First-principles data

- monolayer α-In2Se3-type Ga2S2Se whose planes run S, Ga, Se, Ga, S from the bottom, coherent P → −P switching at fixed lattice parameters, from the state with the 4-fold metal below and 6-fold above, s the all-atom path length: r²SCAN+rVV10 (remark: not checked against measurements) central-anion displacement above the metal mid-height at s = 2.11 Å 0.00 Å